PBEsol+D3 predicts that Li2CdGeSe2Te2 (Fmm2) (remark: without LO-TO splitting) has a highest-frequency Γ mode without LO–TO splitting of 447 cm-1. PBEsol gives Hf₃Ge₃N₈ (R-3m) (under biaxial strain of -3% in the (11-20) plane) (remark: without LO-TO splitting) a highest-frequency Γ mode without LO–TO splitting of 874 cm-1. vdW-DF-cx gives lead tetrachloride (I-42m) (remark: without LO-TO splitting) a highest-frequency Γ mode without LO–TO splitting of 328 cm-1. r2SCAN gives Ca4Au2BiP (P2/m) (remark: without LO-TO splitting) a highest-frequency Γ mode without LO–TO splitting of 232 cm-1. PBEsol gives Hg3SSe2 (P3m1) (-2.4% uniaxial strain along [11-20]) (remark: without LO-TO splitting) a highest-frequency Γ mode without LO–TO splitting of 268 cm-1. HSE06 predicts that LaAuZn₂Ga intermetallic (I-4m2) (remark: without LO-TO splitting) has a highest-frequency Γ mode without LO–TO splitting of 204 cm-1. PBEsol gives Ba2LaRuO6 (R-3) (+1.5% biaxial strain in the (0001) plane, other dimensions held) (remark: not the ground state; without LO-TO splitting) a highest-frequency Γ mode without LO–TO splitting of 700 cm-1. HSE06 gives In₃Al₂P₂As₃ (Imm2) (remark: without LO-TO splitting) a highest-frequency Γ mode without LO–TO splitting of 401 cm-1.